Calculated properties

Crystal	System	Functional	Remark	Result
gallium monoarsenide (GaAs)	Sb incorporated on the Ga sublattice (Sb_Ga), with 1 × 10²⁰ cm⁻³ of charge-neutral defects	r²SCAN + T-matrix and Boltzmann transport	this method missed its lab check; rough, as its electronic state depends on the k-points	mean rate of pure mass-difference scattering of phonons by defects at 0.5 THz 0.0064 ns⁻¹; mean rate of pure mass-difference scattering of phonons by defects at 1 THz 0.14 ns⁻¹; mean rate of pure mass-difference scattering of phonons by defects at 1.5 THz 1.6 ns⁻¹; mean rate of pure mass-difference scattering of phonons by defects at 2 THz 16 ns⁻¹; mean rate of pure mass-difference scattering of phonons by defects at 3 THz 11 ns⁻¹; mean rate of pure mass-difference scattering of phonons by defects at 4 THz 2.5 ns⁻¹
ferroelectric o-phase (Pca21) Hf0.5Zr0.5O2 (111) layer between two grounded Ru (0001) contacts	6 cation planes thick, ordered alloy, hcp Ru strained to fit the film, abrupt single-domain model, polarization counted from cubic fluorite, with 1/2 H added for each outermost cation at its top interface, polarized toward the top interface, at the interface that the polarization points away from	r²SCAN+rVV10	not checked against measurements	areal number density of film O to electrode Ru contacts 11.0 per nm²; min. contact length (film O to electrode Ru) 1.98 Å; mean contact distance between the film's oxygen and the electrode's ruthenium atoms 2.18 Å; areal number density of film Zr to electrode Ru contacts 17.7 per nm²; min. contact length (film Zr to electrode Ru) 2.95 Å; mean contact distance between the film's zirconium and the electrode's ruthenium atoms 3.44 Å
bare molybdenum(110)	reaction [C5H14NSi]* + InMe3 → Me* + [C5H14NSi]InMe2* (InMe3 = trimethylindium) at a full inhibitor layer of (dimethylamino)trimethylsilane (bound by SiMe3(NMe2) → SiC5H14N* + ½ H2; 2.0 per nm²), slab cell with a surface area of 1.54 nm²	r²SCAN+rVV10	not checked against measurements	energy of the adsorbed products relative to the separated reactants 0.17 eV
IrF4 + O⁺ + 2e⁻ channel in the electron ionization of gas-phase IrOF4	-	r²SCAN-D4//ωB97X-D3(BJ)	not checked against measurements	thermochemical onset at 0 K 16.73 eV